Crystal & Space group & Theory & net magnetization [μB per atom] \\
\hline
Ta2CN & R-3m & DFT (r2SCAN) & 0.00 \\